Relaxed structures from a DFT study of a Si vacancy near the interface of SiO2 on the polar faces of 4H-SiC (model 3)

They can include metastable forms and reference structures, such as a clean host or a free molecule. Learned potentials proposed many of the starting structures, and made any amorphous part.

A periodic cell (C91H8O62Si118, charge +1, net moment 1 μB), relaxed in r2SCAN:
279
Lattice="11.0972 0 0 -0.4268 11.089 0 -0.2774 0.1456 26.3739" pbc="T T T"
C 4.132 4.499 0.61
C 3.283 7.484 0.585
C 0.044 0.05 0.734
C 8.038 0.788 0.66
C 5.034 1.523 0.689
C 1.966 2.182 0.74
C 10.135 3.01 0.716
C 7.137 3.761 0.674
C 1.162 5.219 0.735
C 5.515 9.645 0.667
C 9.304 5.963 0.782
C 6.32 6.708 0.752
C 0.339 8.169 0.78
C 8.516 8.985 0.81
C 2.42 10.407 0.829
Si 3.722 2.75 1.224
Si 9.778 1.26 1.259
Si 6.742 2.023 1.298
Si 0.732 3.495 1.321
Si 8.854 4.239 1.307
Si 5.857 4.982 1.3
Si 2.871 5.739 1.26
Si 8.038 7.203 1.328
Si 5.021 7.94 1.291
Si 4.194 10.882 1.268
Si -0.098 6.452 1.355
Si 2.034 8.655 1.363
Si 10.236 9.443 1.393
Si 7.18 10.184 1.358
Si 1.63 0.541 1.606
C 9.735 1.268 3.189
C 6.733 2.014 3.189
C 3.728 2.755 3.156
C 0.752 3.492 3.218
C 8.861 4.23 3.205
C 5.865 4.977 3.19
C 2.889 5.725 3.173
C -0.091 6.452 3.243
C 8.024 7.212 3.219
C 5.016 7.935 3.191
C 7.171 10.156 3.232
C 4.174 10.881 3.188
C 2.045 8.658 3.253
C 10.183 9.418 3.274
C 1.62 0.536 3.398
Si 6.307 0.291 3.835
Si 8.445 2.502 3.822
Si 5.444 3.249 3.805
Si 2.463 3.994 3.814
Si 10.571 4.729 3.847
Si 7.584 5.47 3.824
Si 4.587 6.209 3.823
Si 6.73 8.424 3.837
Si 3.749 9.161 3.849
Si 3.35 1.04 3.869
Si 0.317 1.785 3.891
Si 1.615 6.936 3.861
Si 9.734 7.687 3.869
Si 0.774 9.877 3.932
Si 8.886 10.644 3.859
C 6.308 0.284 5.732
C 8.443 2.502 5.726
C 5.45 3.247 5.708
C 2.467 3.989 5.724
C 10.579 4.728 5.747
C 7.586 5.467 5.723
C 4.588 6.205 5.728
C 6.727 8.415 5.737
C 3.337 1.034 5.759
C 0.326 1.776 5.776
C 1.616 6.938 5.76
C 9.73 7.68 5.768
C 3.746 9.162 5.75
C 0.769 9.888 5.809
C 8.875 10.633 5.756
Si 6.73 2.013 6.334
Si 3.75 2.763 6.347
Si 8.869 4.235 6.343
Si 5.875 4.975 6.333
Si 1.618 0.54 6.386
Si 9.717 1.271 6.367
Si 0.763 3.502 6.37
Si 2.886 5.706 6.37
Si -0.086 6.447 6.387
Si 8.016 7.189 6.359
Si 5.018 7.924 6.363
Si 2.048 8.655 6.399
Si 10.152 9.401 6.401
Si 7.162 10.136 6.358
Si 4.18 10.884 6.369
C 9.717 1.261 8.248
C 6.726 2.009 8.224
C 3.743 2.762 8.232
C 8.877 4.24 8.23
C 5.875 4.977 8.224
C 1.614 0.537 8.283
C 0.763 3.491 8.267
C 2.876 5.7 8.277
C -0.076 6.449 8.295
C 8.023 7.191 8.251
C 5.012 7.917 8.261
C 2.043 8.654 8.296
C 10.154 9.402 8.299
C 7.16 10.124 8.252
C 4.172 10.881 8.258
Si 8.006 0.766 8.848
Si 7.164 3.743 8.822
Si 5.009 1.529 8.854
Si 2.05 2.267 8.889
Si 10.145 2.986 8.853
Si 4.168 4.477 8.857
Si 1.177 5.193 8.941
Si 9.308 5.968 8.881
Si 6.317 6.703 8.86
Si 3.308 7.413 8.92
Si 0.337 8.175 8.943
Si 8.45 8.905 8.912
Si 5.449 9.642 8.877
Si 2.468 10.383 8.895
Si 10.57 11.133 8.911
C 7.983 0.751 10.727
C 10.12 2.964 10.726
C 7.17 3.75 10.693
C 4.175 4.484 10.748
C 6.329 6.714 10.747
C 4.995 1.539 10.753
C 2.07 2.261 10.79
C 9.33 5.977 10.777
C 3.295 7.39 10.849
C 8.462 8.903 10.835
C 5.44 9.635 10.77
C 2.472 10.377 10.789
C -0.531 11.147 10.828
C 1.164 5.153 10.908
C 0.345 8.185 10.871
Si 6.721 2.022 11.274
Si 8.889 4.239 11.295
Si 5.895 4.986 11.291
Si 1.64 0.534 11.391
Si 9.643 1.272 11.392
Si 3.762 2.804 11.412
Si 8.036 7.161 11.436
Si 5.021 7.904 11.387
Si 7.15 10.124 11.388
Si 4.177 10.891 11.371
Si 0.699 3.357 11.48
Si 2.892 5.636 11.459
Si -0.075 6.456 11.493
Si 2.058 8.678 11.48
Si 10.159 9.433 11.503
C 6.712 2.019 13.096
C 8.918 4.263 13.117
C 5.893 5.013 13.118
C 1.643 0.621 13.277
C 9.617 1.323 13.328
C 5.017 7.893 13.272
C 7.142 10.121 13.273
C 4.191 10.943 13.251
C 3.72 2.953 13.445
C 2.917 5.487 13.445
C -0.038 6.532 13.434
C 8.049 7.134 13.375
C 2.099 8.72 13.407
Si 0.288 1.924 13.519
C 10.169 9.502 13.466
Si 6.328 0.35 13.78
Si 3.362 1.099 13.893
Si 8.301 2.672 13.854
Si 5.72 3.357 13.912
Si 7.57 5.298 13.887
Si 4.687 6.149 13.878
Si 6.744 8.362 13.864
C 2.919 4.082 14.02
Si 10.431 4.862 13.983
Si 9.728 7.746 14.037
Si 3.851 9.206 13.956
Si 0.816 10.033 14.043
Si 8.792 10.691 13.997
Si 1.707 6.978 14.061
O 0.249 2.448 15.065
C 7.197 3.767 15.117
O 2.349 3.917 15.229
O 6.455 0.572 15.394
O 3.504 0.875 15.5
O 4.809 5.913 15.488
H 9.691 7.753 15.514
O 6.669 8.215 15.488
O 9.889 4.989 15.554
O 2.045 7.32 15.637
O 4.234 9.229 15.579
O 8.469 10.707 15.634
O 1.006 10.352 15.683
Si 1.255 2.976 16.189
H 7.22 3.766 16.202
Si 2.401 0.292 16.531
Si 5.514 8.754 16.496
Si 7.111 11.108 16.463
O 1.739 1.706 17.032
Si 10.518 5.13 17.029
Si 4.593 6.04 17.085
O 0.453 3.887 17.232
O 0.352 6.407 17.151
Si 1.859 6.895 17.197
O 6.301 9.941 17.275
O 7.908 1.203 17.475
O 3.036 5.817 17.471
O 5.057 7.553 17.484
O 5.416 4.886 17.826
O 2.612 10.697 17.824
O 9.409 5.425 18.154
O 1.894 7.882 18.473
Si 7.582 1.694 18.963
O 7.002 3.202 18.961
Si 5.7 4.124 19.225
Si 2.556 10.588 19.445
Si 9.669 6.272 19.542
O 10.543 7.651 19.459
O 6.509 0.713 19.691
O 4.451 3.199 19.673
O 8.977 1.656 19.783
Si 0.932 8.246 19.755
O 3.824 9.661 19.885
O 1.147 9.861 19.853
O 3.035 0.982 20.098
O 8.206 6.686 20.058
O 6.002 5.238 20.349
O 10.494 5.202 20.447
O 5.883 7.892 20.469
Si 3.836 2.206 20.81
Si 6.777 6.583 20.803
Si 4.772 8.951 21.007
O 1.366 7.653 21.199
Si 6.271 0.614 21.308
Si 9.047 1.703 21.396
O 5.021 1.552 21.699
O 5.574 10.167 21.734
O 2.91 3.06 21.806
O 9.409 3.196 21.849
Si 10.361 4.492 21.893
O 10.126 0.663 21.986
O 7.601 1.239 21.985
O 3.824 8.128 22.014
O 2.773 5.698 22.107
Si 2.482 7.281 22.312
O 7.09 6.436 22.387
O 0.681 4.125 22.54
Si 2.284 4.262 22.677
O 9.618 5.565 22.815
O 8.752 9.641 23.245
Si 9.513 11.062 23.432
Si 8.231 6.024 23.452
O 2.035 7.604 23.869
O -0.113 11.027 24.097
O 2.697 4.209 24.252
O 8.671 7.295 24.326
Si 8.066 8.759 24.419
O 9.041 0.834 24.453
O 7.727 4.945 24.509
O 6.46 8.633 24.511
O 5.266 4.102 24.612
O 7.172 2.442 24.654
O 3.97 9.117 24.679
O 5.963 11.117 24.657
O 4.103 6.41 24.758
Si 3.928 4.83 25.124
Si 3.188 7.735 25.055
Si 7.605 0.997 25.18
Si 6.751 3.875 25.197
Si 5.393 9.685 25.184
Si 0.833 0.389 25.55
O 1.375 1.962 25.694
O 8.546 9.459 25.787
O 1.753 10.54 25.777
H 4.762 1.652 25.963
H 9.891 3.178 25.991
H 0.834 5.359 26.01
H 6.061 6.851 26.031
H 9.065 6.125 26.068
H 0.062 8.325 26.056

A periodic cell (C91H8O62Si118, charge +1, net moment 1 μB), relaxed in r2SCAN:
279
Lattice="11.0972 0 0 -0.4268 11.089 0 -0.2774 0.1456 26.3739" pbc="T T T"
C 4.125 4.505 0.603
C 3.271 7.493 0.582
C 0.035 0.062 0.741
C 8.03 0.797 0.666
C 5.029 1.536 0.694
C 1.957 2.194 0.746
C 10.128 3.022 0.724
C 7.136 3.773 0.674
C 1.154 5.23 0.739
C 5.504 9.654 0.669
C 9.296 5.978 0.784
C 6.311 6.718 0.755
C 0.331 8.183 0.785
C 8.507 8.988 0.812
C 2.412 10.421 0.835
Si 3.715 2.762 1.227
Si 9.77 1.273 1.266
Si 6.738 2.036 1.303
Si 0.725 3.508 1.328
Si 8.849 4.253 1.314
Si 5.851 4.99 1.298
Si 2.866 5.748 1.256
Si 8.028 7.212 1.337
Si 5.01 7.95 1.291
Si 4.187 10.895 1.273
Si -0.106 6.466 1.358
Si 2.027 8.667 1.365
Si 10.226 9.456 1.396
Si 7.172 10.192 1.358
Si 1.622 0.554 1.612
C 9.729 1.287 3.198
C 6.727 2.032 3.197
C 3.722 2.771 3.162
C 0.746 3.509 3.226
C 8.855 4.247 3.214
C 5.861 4.99 3.192
C 2.885 5.74 3.174
C -0.097 6.469 3.247
C 8.017 7.225 3.228
C 5.01 7.951 3.193
C 7.166 10.173 3.235
C 4.169 10.899 3.194
C 2.039 8.676 3.256
C 10.175 9.435 3.279
C 1.612 0.555 3.406
Si 6.301 0.308 3.841
Si 8.439 2.519 3.833
Si 5.437 3.265 3.813
Si 2.458 4.011 3.82
Si 7.578 5.484 3.833
Si 4.585 6.225 3.822
Si 6.725 8.442 3.84
Si 3.343 1.059 3.877
Si 0.31 1.805 3.901
Si 10.565 4.746 3.855
Si 1.61 6.954 3.862
Si 9.727 7.706 3.872
Si 3.743 9.18 3.851
Si 0.766 9.897 3.935
Si 8.879 10.664 3.866
C 6.303 0.306 5.741
C 8.437 2.523 5.74
C 5.443 3.266 5.72
C 2.463 4.011 5.732
C 7.582 5.484 5.737
C 4.591 6.227 5.727
C 6.728 8.44 5.74
C 3.329 1.057 5.77
C 0.32 1.801 5.789
C 10.574 4.75 5.757
C 1.613 6.962 5.761
C 9.724 7.704 5.771
C 3.742 9.186 5.753
C 0.76 9.914 5.812
C 8.872 10.66 5.766
Si 5.869 4.993 6.344
Si 1.609 0.565 6.397
Si 9.713 1.298 6.388
Si 6.724 2.033 6.35
Si 3.742 2.785 6.363
Si 0.759 3.527 6.384
Si 8.867 4.252 6.361
Si 2.89 5.732 6.363
Si -0.091 6.473 6.386
Si 8.013 7.21 6.364
Si 5.021 7.949 6.358
Si 2.041 8.684 6.396
Si 10.145 9.426 6.407
Si 7.16 10.162 6.366
Si 4.173 10.909 6.377
C 6.719 2.031 8.243
C 5.868 4.995 8.241
C 1.601 0.566 8.297
C 9.717 1.295 8.275
C 3.731 2.787 8.254
C 0.767 3.528 8.287
C 8.879 4.255 8.255
C 2.889 5.739 8.265
C -0.081 6.48 8.291
C 8.022 7.211 8.257
C 5.021 7.95 8.252
C 2.034 8.692 8.292
C 10.147 9.429 8.306
C 7.162 10.156 8.262
C 4.163 10.911 8.267
Si 7.162 3.761 8.843
Si 10.986 0.067 8.933
Si 8.005 0.798 8.875
Si 4.999 1.557 8.88
Si 2.039 2.29 8.916
Si 10.158 3.014 8.897
Si 4.156 4.501 8.875
Si 1.195 5.248 8.918
Si 9.307 5.986 8.888
Si 6.315 6.723 8.861
Si 3.315 7.463 8.886
Si 0.33 8.205 8.94
Si 8.444 8.927 8.919
Si 5.449 9.678 8.875
Si 2.457 10.42 8.907
C 7.169 3.762 10.715
C 6.322 6.726 10.746
C 7.989 0.791 10.759
C 4.972 1.569 10.778
C 2.037 2.285 10.825
C 10.173 3.005 10.797
C 4.15 4.503 10.79
C 9.331 5.986 10.784
C 3.314 7.484 10.795
C 8.451 8.914 10.84
C 5.444 9.681 10.762
C 2.45 10.427 10.805
C 10.971 0.068 10.853
C 1.211 5.251 10.863
C 0.337 8.212 10.872
Si 6.699 2.04 11.312
Si 8.89 4.248 11.33
Si 5.885 4.991 11.298
Si 1.591 0.56 11.444
Si 9.658 1.3 11.447
Si 2.928 5.776 11.408
Si 8.031 7.167 11.434
Si 5.038 7.955 11.359
Si 7.15 10.152 11.396
Si 4.164 10.917 11.387
Si 3.71 2.802 11.496
Si 0.783 3.507 11.462
Si -0.072 6.479 11.472
Si 2.048 8.724 11.458
Si 10.143 9.438 11.518
C 6.644 2.029 13.132
C 5.822 4.999 13.118
C 8.929 4.246 13.154
C 5.02 7.917 13.233
C 1.575 0.562 13.336
C 7.119 10.111 13.275
C 4.178 10.909 13.267
C 9.571 1.293 13.38
C 0.85 3.461 13.379
C -0.013 6.452 13.415
C 8.036 7.105 13.366
C 2.091 8.751 13.389
C 3.576 2.831 13.5
C 10.145 9.442 13.488
Si 6.303 0.344 13.798
Si 4.591 6.189 13.756
Si 6.736 8.347 13.848
Si 3.32 1.011 13.928
Si 0.204 1.749 13.874
Si 8.238 2.666 13.888
Si 10.566 4.705 13.93
Si 7.534 5.273 13.892
Si 3.856 9.198 13.946
Si 5.555 3.343 13.954
Si 1.647 7.089 14.014
Si 9.719 7.672 14.04
Si 8.755 10.642 14.019
C 2.24 3.459 14.081
Si 0.784 9.983 14.073
C 7.123 3.766 15.125
O 6.441 0.527 15.417
O 4.564 5.873 15.359
O 3.425 0.782 15.54
O 0.031 1.832 15.491
O 2.129 3.411 15.49
O 10.141 4.703 15.525
H 9.707 7.624 15.52
O 6.648 8.158 15.464
O 1.99 7.184 15.601
O 4.208 9.157 15.569
O 8.434 10.598 15.649
O 1.022 10.179 15.718
H 7.158 3.774 16.21
Si 1.061 2.577 16.483
Si 5.491 8.677 16.48
Si 7.088 11.029 16.479
Si 2.418 0.098 16.604
Si 4.564 5.934 16.986
Si 10.536 4.875 17.081
O 0.428 6.104 17.212
Si 1.857 6.752 17.182
O 1.704 1.375 17.329
O 6.263 9.86 17.276
O 5.064 7.426 17.413
O 7.924 1.106 17.491
O 0.258 3.54 17.497
O 3.047 5.715 17.476
O 5.417 4.768 17.679
O 2.758 10.474 17.812
O 9.365 5.359 18.084
O 1.868 7.803 18.4
O 6.993 3.14 18.907
Si 7.587 1.639 18.96
Si 5.685 4.064 19.122
O 10.55 7.574 19.409
Si 2.602 10.49 19.432
Si 9.66 6.201 19.475
O 4.445 3.144 19.61
O 6.526 0.655 19.7
Si 0.94 8.173 19.706
O 8.974 1.647 19.794
O 1.168 9.786 19.804
O 3.846 9.572 19.932
O 8.21 6.633 20.01
O 3.071 0.901 20.052
O 5.971 5.221 20.209
O 10.477 5.129 20.389
O 5.92 7.856 20.496
Si 3.84 2.152 20.756
Si 6.781 6.511 20.751
Si 4.804 8.897 21.051
O 1.403 7.594 21.151
Si 6.275 0.577 21.315
Si 9.039 1.695 21.405
O 5.019 1.522 21.672
O 2.911 3.016 21.75
O 5.588 10.134 21.766
O 9.393 3.188 21.868
Si 10.371 4.468 21.862
O 10.121 0.661 21.998
O 7.594 1.222 21.995
O 2.789 5.658 22.099
O 3.857 8.066 22.052
O 7.092 6.283 22.329
Si 2.492 7.239 22.299
O 0.695 4.09 22.499
Si 2.3 4.213 22.643
O 9.662 5.573 22.779
O 8.734 9.644 23.251
Si 8.251 5.976 23.41
Si 9.5 11.061 23.442
O 2.02 7.589 23.847
O -0.126 11.027 24.109
O 2.728 4.161 24.219
O 8.629 7.277 24.267
Si 8.045 8.745 24.409
O 9.031 0.835 24.465
O 7.799 4.899 24.498
O 6.439 8.627 24.513
O 5.297 4.154 24.605
O 7.136 2.432 24.661
O 3.95 9.121 24.68
O 5.956 11.111 24.661
O 4.074 6.409 24.754
Si 3.165 7.737 25.044
Si 3.927 4.826 25.108
Si 7.592 0.996 25.186
Si 6.77 3.883 25.195
Si 5.376 9.684 25.185
Si 0.822 0.401 25.557
O 1.361 1.976 25.701
O 8.542 9.425 25.783
O 1.744 10.556 25.785
H 4.759 1.665 25.969
H 9.884 3.193 25.999
H 0.822 5.369 26.013
H 6.055 6.862 26.033
H 9.051 6.138 26.068
H 0.053 8.34 26.061

A periodic cell (C91H8O62Si118, charge +1, net moment 1 μB), relaxed in r2SCAN:
279
Lattice="11.0972 0 0 -0.4268 11.089 0 -0.2774 0.1456 26.3739" pbc="T T T"
C 4.126 4.503 0.595
C 3.272 7.493 0.581
C 0.038 0.062 0.739
C 8.032 0.795 0.661
C 5.031 1.535 0.689
C 1.959 2.193 0.741
C 10.13 3.022 0.718
C 7.139 3.772 0.667
C 1.155 5.231 0.734
C 6.313 6.718 0.749
C 5.507 9.653 0.665
C 9.299 5.978 0.783
C 0.334 8.184 0.781
C 8.509 8.99 0.811
C 2.417 10.421 0.834
Si 3.717 2.761 1.222
Si 9.772 1.273 1.26
Si 6.74 2.036 1.296
Si 0.727 3.508 1.322
Si 8.851 4.253 1.308
Si 5.852 4.99 1.29
Si 2.867 5.748 1.252
Si 8.03 7.213 1.333
Si 5.011 7.95 1.287
Si 4.19 10.895 1.269
Si -0.104 6.468 1.355
Si 2.029 8.668 1.363
Si 10.229 9.457 1.394
Si 7.173 10.193 1.355
Si 1.625 0.555 1.61
C 9.731 1.289 3.191
C 6.729 2.034 3.19
C 3.724 2.773 3.156
C 0.749 3.512 3.22
C 8.857 4.25 3.207
C 5.861 4.992 3.184
C 2.886 5.742 3.169
C -0.096 6.473 3.244
C 8.018 7.229 3.221
C 5.011 7.953 3.188
C 7.166 10.176 3.231
C 4.17 10.901 3.19
C 2.04 8.68 3.254
C 10.178 9.439 3.275
C 1.616 0.557 3.402
Si 6.302 0.311 3.835
Si 8.442 2.522 3.823
Si 5.439 3.269 3.805
Si 2.461 4.014 3.815
Si 10.568 4.75 3.848
Si 7.579 5.488 3.824
Si 4.586 6.228 3.817
Si 6.725 8.445 3.833
Si 3.744 9.182 3.847
Si 3.345 1.061 3.874
Si 0.313 1.807 3.895
Si 1.613 6.958 3.859
Si 9.728 7.711 3.868
Si 0.768 9.901 3.934
Si 8.881 10.666 3.86
C 6.302 0.31 5.735
C 8.441 2.528 5.729
C 5.446 3.272 5.713
C 2.466 4.016 5.726
C 10.577 4.757 5.749
C 7.582 5.493 5.726
C 4.591 6.232 5.719
C 6.725 8.444 5.731
C 3.742 9.189 5.748
C 3.331 1.061 5.768
C 0.324 1.804 5.782
C 1.615 6.969 5.758
C 9.723 7.716 5.765
C 0.763 9.921 5.814
C 8.871 10.665 5.759
Si 6.728 2.039 6.335
Si 8.868 4.261 6.343
Si 5.87 5.001 6.335
Si 1.614 0.572 6.401
Si 9.718 1.301 6.374
Si 3.745 2.79 6.358
Si 0.763 3.531 6.375
Si 2.892 5.738 6.362
Si -0.092 6.485 6.377
Si 8.011 7.219 6.355
Si 5.019 7.953 6.355
Si 2.043 8.69 6.399
Si 10.147 9.437 6.407
Si 7.158 10.164 6.357
Si 4.172 10.908 6.373
C 6.727 2.037 8.226
C 8.875 4.27 8.233
C 5.869 5.005 8.23
C 8.018 7.225 8.247
C 5.018 7.954 8.248
C 1.61 0.579 8.31
C 9.722 1.3 8.26
C 3.741 2.789 8.25
C 0.767 3.533 8.276
C 2.889 5.744 8.26
C -0.088 6.5 8.274
C 2.035 8.703 8.295
C 10.15 9.45 8.311
C 7.159 10.157 8.252
C 4.163 10.906 8.263
Si 8.012 0.797 8.844
Si 7.161 3.774 8.822
Si 10.998 0.089 8.944
Si 5.011 1.547 8.855
Si 2.051 2.306 8.922
Si 10.147 3.026 8.86
Si 4.161 4.508 8.877
Si 1.182 5.265 8.897
Si 9.302 6.003 8.87
Si 6.312 6.733 8.856
Si 3.312 7.468 8.897
Si 0.332 8.222 8.941
Si 8.447 8.938 8.912
Si 5.447 9.675 8.876
Si 2.458 10.427 8.927
C 8.003 0.783 10.726
C 5.011 1.538 10.745
C 10.141 3.024 10.749
C 7.165 3.775 10.696
C 6.322 6.738 10.742
C 4.157 4.511 10.781
C 1.172 5.276 10.798
C 9.315 6.011 10.763
C 3.304 7.477 10.796
C 8.459 8.935 10.834
C 5.445 9.668 10.77
C 2.448 10.441 10.842
C -0.104 0.115 10.89
C 2.065 2.326 10.854
C 0.332 8.244 10.87
Si 6.731 2.042 11.255
Si 8.877 4.281 11.305
Si 5.881 5.011 11.297
Si 9.66 1.341 11.424
Si 0.745 3.552 11.387
Si 2.874 5.745 11.422
Si 8.025 7.19 11.428
Si 5.022 7.937 11.38
Si 7.153 10.153 11.386
Si 4.175 10.901 11.405
Si 1.622 0.619 11.498
Si 3.799 2.796 11.464
Si -0.092 6.51 11.456
Si 2.049 8.716 11.494
Si 10.147 9.477 11.521
C 6.731 1.979 13.085
C 8.88 4.312 13.135
C 5.878 5.018 13.12
C 0.505 3.553 13.213
C 9.244 1.311 13.324
C 2.906 5.922 13.286
C 5.031 7.891 13.257
C 7.132 10.105 13.268
C 4.223 10.848 13.306
C 1.699 0.667 13.406
C 4.115 2.595 13.393
C -0.089 6.535 13.379
C 8.031 7.157 13.367
C 2.063 8.743 13.438
C 10.152 9.533 13.483
Si 6.336 0.312 13.797
Si 8.272 2.774 13.936
Si 5.713 3.385 13.949
Si 10.479 4.833 13.908
Si 7.538 5.346 13.881
Si 4.64 6.151 13.861
Si 6.727 8.363 13.856
Si 3.45 0.973 14.032
Si 1.608 7.005 14.05
Si 9.712 7.743 14.028
Si 3.843 9.133 13.978
Si 0.808 10.027 14.078
Si 8.741 10.665 14.061
Si 0.869 2.123 14.248
C 7.173 3.796 15.15
O 10.784 1.536 15.294
O 6.455 0.587 15.402
O 10.197 4.821 15.528
O 4.861 5.92 15.464
H 9.696 7.701 15.509
O 6.678 8.256 15.479
O 1.599 2.865 15.582
O 4.187 9.095 15.612
O 3.371 0.77 15.657
O 1.653 7.043 15.699
O 1.014 10.09 15.718
O 8.408 10.609 15.679
H 7.164 3.79 16.234
Si 5.515 8.719 16.514
Si 7.073 11.084 16.495
Si 0.495 2.164 16.606
Si 1.899 11.1 16.654
Si 10.465 4.723 17.121
Si 4.733 6.003 17.071
Si 1.817 6.545 17.238
O 6.228 9.946 17.295
O 1.264 1.014 17.414
O 7.911 1.174 17.494
O 10.657 3.139 17.477
O 0.742 5.408 17.536
O 3.209 5.794 17.472
O 5.215 7.491 17.516
O 5.541 4.819 17.793
O 2.743 10.461 17.847
O 9.352 5.503 17.994
O 1.709 7.674 18.387
Si 7.604 1.641 18.996
O 7.032 3.15 19.033
Si 5.703 4.055 19.215
Si 9.598 6.202 19.462
O 10.465 7.583 19.465
Si 2.578 10.46 19.462
O 4.45 3.103 19.605
O 6.541 0.637 19.706
Si 0.884 8.12 19.724
O 9.001 1.601 19.81
O 1.16 9.726 19.818
O 3.837 9.558 19.943
O 8.133 6.571 19.999
O 3.041 0.878 20.074
O 10.395 5.08 20.336
O 5.915 5.169 20.362
O 5.878 7.824 20.526
Si 3.833 2.127 20.762
Si 6.741 6.488 20.806
Si 4.783 8.885 21.07
O 1.357 7.542 21.169
Si 6.279 0.557 21.32
Si 9.047 1.671 21.421
O 5.016 1.494 21.671
O 2.914 3.007 21.749
Si 10.354 4.459 21.833
O 5.587 10.115 21.773
O 9.395 3.165 21.887
O 10.133 0.639 22.008
O 7.598 1.202 22.002
O 2.807 5.654 22.105
O 3.811 8.084 22.068
Si 2.466 7.226 22.311
O 0.696 4.11 22.45
O 7.096 6.33 22.379
Si 2.3 4.21 22.632
O 9.66 5.579 22.748
O 8.738 9.626 23.254
Si 8.27 5.978 23.426
Si 9.505 11.042 23.45
O 2.002 7.575 23.862
O -0.122 11.008 24.115
O 2.724 4.153 24.211
O 8.657 7.267 24.299
Si 8.053 8.731 24.417
O 9.033 0.827 24.463
O 7.824 4.878 24.494
O 6.446 8.611 24.517
O 5.304 4.163 24.596
O 7.128 2.422 24.657
O 4.069 6.405 24.749
O 3.953 9.111 24.676
O 5.962 11.098 24.654
Si 3.161 7.731 25.044
Si 3.926 4.822 25.099
Si 7.592 0.989 25.181
Si 6.775 3.878 25.187
Si 5.38 9.673 25.181
Si 0.826 0.397 25.557
O 1.364 1.973 25.695
O 8.541 9.431 25.784
O 1.751 10.556 25.783
H 4.761 1.664 25.963
H 9.886 3.193 25.993
H 0.822 5.372 26.008
H 6.055 6.864 26.027
H 9.056 6.14 26.068
H 0.056 8.342 26.057
